{"formula": "reaction HI* → H* + I* on Ru(0001) precovered with 1.3 dmbd per nm²", "case": "1.59 nm² cell, dmbd: 2,3-dimethylbutadiene", "xc": "rev-vdW-DF2", "remark": "this method missed its lab check on clean surfaces' barriers; any barrier to entering the layer is left out", "transition-state energy relative to the gas-phase reactant [eV]": -0.57}